Calculated properties

Task: estimate the DFT (PBEsol) result for an isolated Hf adatom at a close-packed step edge of W(110) (remark: the same calculation in r2SCAN+rVV10 missed its lab check on barriers).
Answer: diffusion barrier for hops on the terrace above the step 0.540 eV, step-edge diffusion barrier (hopping along the step's foot) 0.642 eV, E_hop for descent over the step (from the upper edge) 1.757 eV, step-edge (Ehrlich–Schwoebel) barrier for interlayer hopping, descent saddle minus terrace saddle 1.605 eV, activation energy for step descent via the exchange mechanism, starting at the upper edge 1.623 eV and Ehrlich–Schwöbel barrier via atomic exchange (saddle-point energy at the step minus that on the terrace) 1.470 eV